r2SCAN run on a regular Hf-O bond near the interface of amorphous HfO2 on amorphous In3GaZn2O8, 1.7 Å into the amorphous HfO2 from interface 2, total charge 0, reaction: Hf-O + H2 → Hf-H + H-O (remark: one path at one site in one model; not checked against measurements) finished: E_a (forward) = 1.13 eV, barrier height for the reverse reaction = 0.49 eV, reaction energy (negative = exothermic) = 0.65 eV
transition-state theory on ωB97M-V//r2SCAN+rVV10 run on amorphous Si3N4 film surface with NH2 and NH site densities of 4.3 and 4.3 nm⁻², respectively, reaction Ru(dmbd)(CO)3 → Ru(dmbd)(CO)2* + CO (Ru(dmbd)(CO)3 = tricarbonyl(2,3-dimethylbutadiene)ruthenium) at a full inhibitor layer of acetic acid (bound by AcOH + NH2* → C2H3O2* + NH3; 4.3 per nm²), 1.16 nm² slab cell, gas phase at 10 Pa (remark: not checked against measurements; a spectator ligand has slipped on or left its metal; its edge-sharing tetrahedra may be unusually reactive; one patch of a glass that a learned potential made; the slab has a lower form; with estimated vibrations) finished: log10(net TOF / s⁻¹) at 150 °C, without competing reactions = -22.3, log10(net TOF / s⁻¹) at 250 °C, without competing reactions = -18.1, log10(net TOF / s⁻¹) at 350 °C, without competing reactions = -15.2
r2SCAN on r2SCAN+rVV10 geometries run on low-cristobalite SiO2 (101) facet carrying trimethylsilyloxy groups at 2.4/nm² and OH at 2.4/nm², O atom (in CO2; bonded to C, and to Si of the surface; accepting an H bond from O) of reacted CO2 (turned into C2H3O2 (with CH3 from the slab, on Si)), coverage 0.61 × 10¹⁴ cm⁻² (remark: one of several forms of this termination; other products may be lower) finished: Q_Bader of O (ground state) = -1.39 e, q_Bader(O) with the core hole (hole charge included) = -0.80 e, adsorbate Bader electron gain in the core-hole state (overstates charge transfer) = 0.41
r2SCAN + Landauer transport run on interstitial O at the asymmetric 64° grain boundary (8 -9 1 12)/(3 2 -5 -18) in hcp Ru, site ranked 12 of 159 from the most stable by a learned potential, 0.8 solute atoms per nm² (remark: this method missed its lab check on pure metals' clean boundaries; the solute changed the boundary's structure) finished: ΔRA relative to the clean boundary = 0.050 fΩ m², Sharvin-corrected specific resistance = 0.741 fΩ m², electron reflection coefficient R (mean), (8 -9 1 12) side incidence = 55.2 %, electron reflection coefficient R (mean), (3 2 -5 -18) side incidence = 57.0 %, area-normalized Landauer conductance = 0.7573 ×10¹⁵ S/m²